First-principles data

Q: What does LDA give for TaSnS4 (P2/m) (remark: doubtful: it includes the strain energy of another functional's geometry)?
A: The formation energy per atom is -0.80 eV/atom.

Task: estimate the rSCAN result for the (11-20) PbSiC2 surface (P3m1) (3.4 Å thick).
Answer: CBM depth below vacuum 4.27 eV

Q: What does GGA-PBE give for the (100) surface of B3As2Sb (Imm2) (5.2 Å film) (remark: doubtful: it includes the strain energy of another functional's geometry)?
A: The surface energy per unit area is 1.33 J m-2.

Task: estimate the GGA-PBE result for neutral Ni_Mn in B2 NiMn (periodic cell with 32 atoms).
Answer: N(E) within ~0.4 eV of EF 0.742 states/eV per atom, spin polarisation in the vicinity of the Fermi level -40.20 %, cell spin magnetic moment 66.51 Bohr magnetons and largest atomic spin magnetic moment 3.535 Bohr magnetons

Task: estimate the PBEsol+D3 result for AlBP2 (P-4m2).
Answer: average volume per atom 15.8 Å^3/atom

Task: estimate the HSE result for Sc2InGaN4 (P21/m).
Answer: calculated width of the largest electronic gap close to EF 2.605 eV and calculated HOMO-LUMO gap 2.605 eV

Q: What does GGA-PBEsol give for the (10-10) CsNiCl3-type cesium cadmium bromide surface (13.2 Å thick)?
A: The CBM depth below vacuum is 2.73 eV.

Task: estimate the PBE+D3 result for the (11-20) InGaAlSb3 surface (P3m1) (6.7 Å thick).
Answer: E_vac − E_VBM 4.56 eV

Q: What does GGA-PBEsol give for neutral Na_La in NaLaZr2O6 (Imm2) (periodic cell with 40 atoms)?
A: The calculated width of the largest electronic gap close to EF is 3.817 eV and the calculated HOMO-LUMO gap is 0.000 eV.

Task: estimate the GGA-PBE result for the (0001) corundum-type indium oxide surface (9.8 Å thick).
Answer: CBM depth below vacuum 5.07 eV
Measurements on In2O3 (Ia-3) find an electron affinity of 4.3 eV.

Q: What does GGA-PBEsol give for a neutral Te vacancy in wurtzite ZnTe (P63mc) (36-atom cell, Te-rich)?
A: The ΔEf is 3.13 eV.

Task: estimate the PBE+D4 result for Cd10SeSTe8 (Pm).
Answer: CBM effective mass 0.06 m_e

Task: estimate the GGA-PBEsol result for the (10-10) Al2Cu surface (P-3m1) (10.0 Å thick) (remark: doubtful: it includes the strain energy of another functional's geometry).
Answer: surface energy per unit area 1.35 J m-2

Q: What does rVV10 give for thorium tritelluride (P2_1/m)?
A: The average volume per atom is 36.5 Å^3/atom.

Q: What does PBE0@PBE give for the (010) surface of HfZrO4 (P21/m) (3.6 Å film)?
A: The calculated minimum direct energy gap is 6.243 eV.

Q: What does HSE06@PBE give for Rb_Cs in CsK3Cl4 (C2/m) (1/4 substitution)?
A: The calculated width of the largest electronic gap close to EF is 6.229 eV and the calculated HOMO-LUMO gap is 6.229 eV.

Q: What does PET-MAD-S 1.6 (machine-learned potential) give for neutral V_Zr (site 1 of 2) in Zr3Ti2C5 (C2/m) (30-site supercell, all Δμ = 0 relative to the elemental phases)?
A: The ΔEf is 9.08 eV.

Task: estimate the LDA result for the (001) Zr2N surface (P4_2/mnm) (4.9 Å thick) (remark: doubtful: it includes the strain energy of another functional's geometry).
Answer: surface energy per unit area 2.49 J m-2

Q: What does GGA-PBE give for chromium tetraboride (Immm)?
A: The calculated band-gap energy is 0.00 eV.

Task: estimate the PET-OMat-S (machine-learned potential) result for the (100) surface of Mn2SiGe (P21) (13.9 Å film).
Answer: surface energy per unit area 1.45 J m-2

Task: estimate the PET-OMat-S (machine-learned potential) result for Cd_Ga (site 2 of 2) in Ga2AlInO6 (R3) (1/8 substitution).
Answer: energy of substitution 2.81 eV

Task: estimate the PBE+D3(BJ) result for P_Se in Ga2TeSe (P6_3mc) (1/8 substitution) (remark: doubtful: the moment doesn't fit the electron count, so bands are partly filled on this k-mesh).
Answer: cell spin magnetic moment 0.556 Bohr magnetons and largest atomic spin magnetic moment 0.048 Bohr magnetons

Task: estimate the r²SCAN result for Si4Sn3Ge (P-43m).
Answer: incompressibility 67 GPa

Q: What does LDA give for neutral V_Sc (site 1 of 2) in Sc2AsPO8 (I-4m2) (periodic cell with 36 atoms)?
A: The cell spin magnetic moment is 2.976 Bohr magnetons and the largest atomic spin magnetic moment is 0.466 Bohr magnetons.